Task: estimate the RPBE result for a C_3≡Si• defect near the interface of SiO₂ on the polar faces of 4H-SiC (0.8 Å into the 4H-SiC from interface 1, the Si face, (0001), of 4H-SiC against SiO2, total charge 0, reaction: Si• + HF → Si-F + H) (remark: one path at one site in one model; the released atom ends up bonded, not free; not checked against measurements).
Answer: E_FS − E_IS -1.17 eV

Task: estimate the scalar-relativistic MP2 result for an isolated pair of neutral Co and Sn atoms (lowest electronic state found, head-on collision, by centre-of-mass energy) (remark: not checked against measurements).
Answer: distance of closest approach r_0 at E = 100 eV 1.098 Å and distance of closest approach r_0 at E = 300 eV 0.854 Å

Task: estimate the rev-vdW-DF2 on r2SCAN+rVV10 geometries result for one Ta atom on unsupported monolayer h-BN with a hole formed by removing one N and its three neighbours, its 6 rim atoms each bonded to one H (remark: not checked against measurements).
Answer: activation energy for penetration of the sheet from the site where it lands 0.71 eV

Task: estimate the r2SCAN+rVV10 result for the reaction O-[C4H12NSi]* + Ru(dmpd)2 → O-Ru(dmpd)* + [C4H12NSi]dmpd (Ru(dmpd)2 = bis(2,4-dimethylpentadienyl)ruthenium) at a full inhibitor layer of bis(dimethylamino)dimethylsilane (bound by SiMe2(NMe2)2 + H* → SiC4H12N* + C2H7N; 2.1 per nm²) on non-crystalline SiO₂ with 4.1 surface OH groups per square nanometer (1.45 nm² periodic slab model) (remark: not checked against measurements; one patch of a glass that a learned potential made; the slab has a lower form).
Answer: reaction energy with the products still adsorbed, referenced to the separated reactants 1.89 eV and overall reaction energy, separated reactants to separated products 2.50 eV

Task: estimate the r2SCAN result for a nearest-neighbor Mg_{Zn}–Hᵢ pair in B4 ZnO (charge +1, Cs symmetry, local vibrational mode: the 4th highest of 7 found about its light atoms) (remark: its lab check passed, but had no case like this; may lie within the host's longitudinal optical band).
Answer: Δω_harm (²⁴Mg → ²⁶Mg at the defect Mg) -5.4 cm⁻¹

Task: estimate the one-shot HSE06 on r2SCAN+rVV10 orbitals and geometries result for a free-standing Hf₀.₅Zr₀.₅O₂ slab (parent phase: polar orthorhombic Pca21, orientation: (011), cation layers: 8) (polar direction c, Hf/Zr/Hf/Zr plane sequence, each surface loses 3 O per 37 Å² cell and gains 2 F per O lost) (remark: not checked against measurements; includes the effect of the field from its faces' net charge; rough, as the bare film leaves this phase).
Answer: reaction energy relative to the bare film per O replaced by 2 F, consuming HF and releasing H₂O (negative if favorable) -1.522 eV

Q: What does harmonic transition-state theory on RPBE//rev-vdW-DF2 give for Br atom transfer from adsorbed SiBr₂Cl₂ to the Si-terminated (112) surface of tetragonal MoSi₂, leaving SiBrCl₂* (remark: the reactant is unbound in this method, so this means little)?
A: The log10 of the forward rate constant in s⁻¹ at 200 °C is 5.4, the log10 of the forward rate constant in s⁻¹ at 300 °C is 6.7 and the log10 of the forward rate constant in s⁻¹ at 400 °C is 7.5.

Task: estimate the detailed balance with unit sticking on optB88-vdW//rev-vdW-DF2 result for CH₃NH₂(ads) on the mixed Sc–Si termination of ScSi(010) (unit cell edges c < a < b) (remark: the same calculation in rev-vdW-DF2 missed its lab check on binding energies; the program warned about an electronic state).
Answer: log10 k_des (s⁻¹) at 200 °C 3.9, log10 k_des (s⁻¹) at 300 °C 6.0 and log10 k_des (s⁻¹) at 400 °C 7.4

Q: What does r2SCAN+rVV10 give for methoxo(methyl)bis(methylcyclopentadienyl)hafnium adsorbed on a full inhibitor layer of aniline (bound by aniline → C6H6N* + ½ H2; 5.4 per nm²), less one molecule per cell, on bare (111) face of copper (1.48 nm² periodic slab model)?
A: The minimum H(molecule)–C(inhibitor) distance is 2.57 Å, the vertical distance of the precursor's Hf above the undisturbed layer's highest heavy atom is 4.1 Å and the q_Bader of the adsorbed molecule is 0.00 e.

Task: estimate the ωB97M-V/SMD//B3LYP-D4 result for the first intermediate in the aqueous cleavage of the Si-H bond of SiH(SiH3)2-H (a cluster model of silicon) by OH⁻ with N(CH3)4⁺ (3 further explicit waters, etchant at 1 mol/L, its parts already together, associative path; at this point: adduct).
Answer: Wiberg bond order between the central Si and the leaving H 0.89, IAO net charge q(Si) of the central atom 0.53 e, partial charge on the leaving hydrogen from intrinsic atomic orbital analysis -0.17 e and WBI of the newly formed Si–O bond 0.40

Task: estimate the scalar-relativistic LDA result for a neutral He atom interacting with a neutral As atom in vacuum (lowest-energy state found, with respect to the isolated atoms) (remark: not checked against measurements).
Answer: pair potential V(r) at r = 0.07 Å 8023.6 eV, pair potential V(r) at r = 0.1 Å 4703.4 eV, pair potential V(r) at r = 0.125 Å 3281.3 eV, pair potential V(r) at r = 0.15 Å 2389.8 eV, pair potential V(r) at r = 0.2 Å 1367.7 eV and pair potential V(r) at r = 0.25 Å 842.7 eV

Q: What does ωB97M-V//ωB97X-D3(BJ) give for the gas-phase dissociation Ti(NH2)2(NMe2)⁺ → Ti(NH2)(NMe2) + NH2⁺ (remark: not checked against measurements; a structure keeps a stray imaginary mode)?
A: The dissociation energy D_0 is 9.04 eV.

Task: estimate the transition-state theory on rev-vdW-DF2//r2SCAN+rVV10 result for the reaction O-H* + HfI4 → O-HfI3* + HI at a full inhibitor layer of butylphosphonic acid (bound by BuPO3H2 + OH* → PC4H10O3* + H2O; 3.3 per nm²), less one molecule per cell, on non-crystalline HfO₂ with 6.7 surface OH groups per square nanometer (1.19 nm² supercell, gas pressure 10 Pa) (remark: not checked against measurements; from a constrained structure, not a true saddle; one patch of a glass that a learned potential made; the products lie above the transition state; with estimated vibrations).
Answer: log k (base 10, k in s⁻¹) for the surface reaction from the adsorbed state at 250 °C 3.8

Task: estimate the PBE0-D3(BJ)//ωB97X-D3(BJ) result for the TaH(CH₃O)₄···AlH₂(CH₃O) product complex formed by gas-phase ligand exchange between Ta(CH₃O)₅ and AlH₃ (multiplicity = 1) (remark: not checked against measurements).
Answer: 298 K enthalpy referenced to the isolated reactants -185.1 kJ mol⁻¹

Task: estimate the DD-r2SCAN result for S_{O} in monoclinic ZrO₂ (P2₁/c) (at the O site with 3 Zr neighbors (average distance 2.09 Å), spin moment 1 μB in the +1 charge state and 0 μB in the 0 charge state) (remark: it has rearranged away from the named sites; one charge is never the lowest (negative U); such values missed their lab check).
Answer: E_em for electron capture at q = +1 (vertical, if radiative) 2.61 eV and optical ionization energy (vertical) for electron detrapping from charge 0 5.12 eV

Task: estimate the r2SCAN+rVV10 result for TMA on Si(111) terminated by one F per top-layer Si atom (associative (non-dissociative) adsorption at 0.87 nm⁻²) (remark: not checked against measurements; an idealized termination).
Answer: adsorption energy with respect to half a free trimethylaluminum dimer 0.18 eV